Calculated properties

Task: estimate the rVV10 result for a Bi(Sb) center (next to 1 Co, 1 Rh and 2 Sb) in rhombohedral Co3 Rh1 Sb12 (space group R-3) (substituted fraction x = 1/24) (remark: doubtful: it includes the strain energy of another functional's geometry).
Answer: energy of substitution 0.3 eV

Q: What does r²SCAN give for Nb substituting for Si in B20 CoSi (space group P213) (1 in 16)?
A: The energy of substitution is 1.7 eV.

Q: What does PET-OMat-S (machine-learned potential) give for a Ge(Si) center (3-fold site) in orthorhombic Ce1 Co1 Si2 (space group Cmcm) (substituted fraction x = 1/16)?
A: The energy of substitution is 0.1 eV.

Q: What does r²SCAN+rVV10 give for a Pb(Al) center (site 2 of 2) in triclinic Al3 As7 Ga4 (space group P1) (substituted fraction x = 1/6) (remark: doubtful: it includes the strain energy of another functional's geometry)?
A: The energy of substitution is 2.3 eV.

Q: What does HSE06+D3(BJ) give for I substituting for Te (site 1 of 3) in Hf2TiTe6 (space group P-3m1) (1 in 24)?
A: The energy of substitution is -0.3 eV.

Q: What does r²SCAN+D3(BJ) give for a Ge(Sb) center in monoclinic Na2 Sb1 Sc1 Se4 (space group P2/m) (substituted fraction x = 1/4) (remark: doubtful: it includes the strain energy of another functional's geometry)?
A: The energy of substitution is 0.5 eV.

Q: What does HSE06 give for a Sb(Ca) center in orthorhombic ordered Sr0.5Ca0.5SnO3 (space group Pmn2_1) (substituted fraction x = 1/4) (remark: doubtful: it includes the strain energy of another functional's geometry)?
A: The energy of substitution is 6.8 eV.

Task: estimate the SevenNet-l3i5 (machine-learned potential) result for an Al(Ge) center in cubic Au1 Ba1 Ge1 (space group P2_13) (substituted fraction x = 1/8).
Answer: energy of substitution 0.2 eV